formula; space group; system; functional; remark; surface formation energy [J/m^2]
tetragonal thallium monosulfide(100) surface; I4/mcm; 3.8 Å film; r²SCAN; -; 0.2
Mg4ZnGa(110) surface; P4/mmm; 11.5 Å film; HSE06; doubtful: it includes the strain energy of another functional's geometry; 0.7
SrAuAs(11-20) surface; P63/mmc; 4.5 Å film; PET-MAD-S 1.6 (machine-learned potential); -; 0.8
niobium gallium carbide MAX phase(11-20) surface; P63/mmc; 7.8 Å film; PBEsol; -; 2.7
NbVSb4; Cm; (010) surface, 7.2 Å film; HISS; doubtful: it includes the strain energy of another functional's geometry; 1.3
FeIr3Zn2(010) surface; Cmmm; 6.3 Å film; PBEsol; -; 2.4
WRhPt; I4mm; (110) surface, 11.7 Å film; PBEsol; -; 3.0
Zr2AlC(11-20) surface; R-3m; 4.9 Å film; LDA; doubtful: it includes the strain energy of another functional's geometry; 2.4
RuPt(110) surface; P4/nmm; 7.6 Å film; HSEsol; doubtful: it includes the strain energy of another functional's geometry; 3.1
TiNbAl6(010) surface; C2/m; 9.5 Å film; PET-OMat-S (machine-learned potential); -; 1.8
Cu4ZnAl; C2/m; (010) surface, 5.2 Å film; LDA; doubtful: it includes the strain energy of another functional's geometry; 2.2
NaTbSe2(11-20) surface; R-3m; 8.2 Å film; MACE-MPA-0 (machine-learned potential); -; 0.6
MnNi5(100) surface; Cmmm; 7.0 Å film; vdW-DF2; doubtful: it includes the strain energy of another functional's geometry; 1.7
Ti2InN(11-20) surface; P63/mmc; 7.6 Å film; optPBE-vdW; doubtful: it includes the strain energy of another functional's geometry; 1.8
K2HgTe2(010) surface; C2/m; 3.5 Å film; PBEsol; -; 0.1
MgZrPd2(110) surface; Fm-3m; 4.6 Å film; rVV10; doubtful: it includes the strain energy of another functional's geometry; 1.5
TiIrGe; Pnma; (001) surface, 14.7 Å film; mBEEF; doubtful: it includes the strain energy of another functional's geometry; 2.3
Co4NiAl5(110) surface; P4/mmm; 4.0 Å film; HSE06; doubtful: it includes the strain energy of another functional's geometry; 2.4
SrO2; Cmcm; (100) surface, 12.9 Å film; HSE06; -; 0.4
Ta4NiP(101) surface; P4/mcc; 7.6 Å film; PBEsol; -; 2.8
Cd4ZnTe5(100) surface; I-4; 20.2 Å film; LDA; doubtful: it includes the strain energy of another functional's geometry; 0.6
Cd3S2Te(11-20) surface; P3m1; 4.3 Å film; PBEsol; -; 0.3
V11Mo(001) surface; Immm; 12.6 Å film; r²SCAN; -; 2.8
α-cristobalite germanium(IV) oxide(101) surface; P41212; 4.1 Å film; optB86b-vdW; doubtful: it includes the strain energy of another functional's geometry; 0.4